First-principles data

compound, symmetry, system, theory, remark, result
MoCo2Al, Fm-3m, "neutral Co-on-Mo antisite, 32-atom cell", DFT-LDA, -, density of electronic states g(E) within roughly 0.4 eV on either side of the Fermi level 1.143 states/eV per atom; degree of spin polarisation around EF -16.12 %; M_tot per cell 18.7 μ_B; largest atomic spin magnetic moment 1.607 μ_B
Sn2Pd9Pt, P4/mmm, -, r²SCAN, -, density of electronic states g(E) within roughly 0.4 eV on either side of the Fermi level 0.845 states/eV per atom
WTa2Se4Te2, P3m1, "As atom occupying a Se lattice site (site 2 of 4), 1 in 16", HSE12, doubtful: the cell's symmetry or starting geometry may have kept it from a lower structure, density of electronic states g(E) within roughly 0.4 eV on either side of the Fermi level 0.411 states/eV per atom
Al3Pt2Ni2Si5, Fmm2, -, OFR2, doubtful, density of electronic states g(E) within roughly 0.4 eV on either side of the Fermi level 0.252 states/eV per atom
BiSb2GaTe6, P1, "Se atom occupying a Te lattice site (site 2 of 6), 1 in 18", rVV10, "doubtful: the cells may differ in a second way, such as a distortion that only some of them made, so their differences needn't come from the stated change", density of electronic states g(E) within roughly 0.4 eV on either side of the Fermi level 0.152 states/eV per atom
Nb4Ta4CN3, P3m1, "neutral N vacancy (site 2 of 3), 48-atom cell", HSE, -, density of electronic states g(E) within roughly 0.4 eV on either side of the Fermi level 0.393 states/eV per atom
Cu3Au-type InNi3, -, "Ru atom occupying an In lattice site, 25% Ru", MVS, -, density of electronic states g(E) within roughly 0.4 eV on either side of the Fermi level 0.853 states/eV per atom; degree of spin polarisation around EF -48.96 %; M_tot per cell 6.855 μ_B; largest atomic spin magnetic moment 1.526 μ_B
Ru6YP4, P-6m2, -, r²SCAN, -, density of electronic states g(E) within roughly 0.4 eV on either side of the Fermi level 0.434 states/eV per atom
PbTe3, P4/nmm, "Se atom occupying a Te lattice site (next to 6 Te), 1 in 24", DFT-LDA, -, density of electronic states g(E) within roughly 0.4 eV on either side of the Fermi level 0.446 states/eV per atom
In3GaAs3P, P4/mmm, -, r²SCAN, -, density of electronic states g(E) within roughly 0.4 eV on either side of the Fermi level 0.482 states/eV per atom
Sc3GeS2, P-3m1, -, r²SCAN, -, density of electronic states g(E) within roughly 0.4 eV on either side of the Fermi level 0.389 states/eV per atom
Mg14CuAl, P-6m2, "neutral Al-on-Mg antisite (next to 2 Cu and 10 Mg), 48-atom cell", MS0, doubtful, density of electronic states g(E) within roughly 0.4 eV on either side of the Fermi level 0.322 states/eV per atom
Cu2ScO4, I41/a, "neutral Cu vacancy, 28-atom cell", GGA-PBEsol, -, density of electronic states g(E) within roughly 0.4 eV on either side of the Fermi level 0.290 states/eV per atom; M_tot per cell 0.000 μ_B; largest atomic spin magnetic moment 0.000 μ_B
CoGd2BaO5, Immm, -, GGA-PBEsol, -, density of electronic states g(E) within roughly 0.4 eV on either side of the Fermi level 0.194 states/eV per atom; degree of spin polarisation around EF -39.27 %; largest atomic spin magnetic moment 6.839 μ_B
Fe2CuGe2, Pmma, "neutral Cu vacancy, 30-atom cell", r²SCAN, -, density of electronic states g(E) within roughly 0.4 eV on either side of the Fermi level 0.520 states/eV per atom; degree of spin polarisation around EF -29.66 %; M_tot per cell 27.25 μ_B; largest atomic spin magnetic moment 2.488 μ_B
BaNb7O9, P4/mmm, -, r2SCAN+SOC, -, density of electronic states g(E) within roughly 0.4 eV on either side of the Fermi level 0.248 states/eV per atom
Al5Pt2Nb, Fmmm, -, r2SCAN+rVV10+SOC, -, density of electronic states g(E) within roughly 0.4 eV on either side of the Fermi level 0.380 states/eV per atom
Sb8Te3, C2/m, "neutral interstitial Sb, 33-atom cell", rev-vdW-DF2, -, density of electronic states g(E) within roughly 0.4 eV on either side of the Fermi level 0.308 states/eV per atom
CuNi3Y2, P63/mmc, "neutral Ni vacancy, 36-atom cell", vdW-DF2, -, density of electronic states g(E) within roughly 0.4 eV on either side of the Fermi level 0.625 states/eV per atom
NbPd4, I4/m, -, rev-vdW-DF2, -, density of electronic states g(E) within roughly 0.4 eV on either side of the Fermi level 0.793 states/eV per atom
In8Pt6Si, R-3, -, r²SCAN, -, density of electronic states g(E) within roughly 0.4 eV on either side of the Fermi level 0.234 states/eV per atom; G_Hill 46.89 GPa; E_Hill 125.5 GPa; stiffness matrix element C11 181.7 GPa; stiffness matrix element C12 107.8 GPa; stiffness matrix element C13 97.08 GPa
Al5Ba5Si, P-6m2, "neutral Al vacancy (3-fold site), 44-atom cell", GGA-PBEsol, doubtful, density of electronic states g(E) within roughly 0.4 eV on either side of the Fermi level 0.514 states/eV per atom
Ga5In4Zn, P1, "Li atom occupying a Ga lattice site (site 1 of 5), 1 in 15", HISS, -, density of electronic states g(E) within roughly 0.4 eV on either side of the Fermi level 0.331 states/eV per atom
Ga2Cu2Eu, P4/nmm, -, HSE, -, density of electronic states g(E) within roughly 0.4 eV on either side of the Fermi level 0.485 states/eV per atom; degree of spin polarisation around EF 3.57 %; largest atomic spin magnetic moment 6.964 μ_B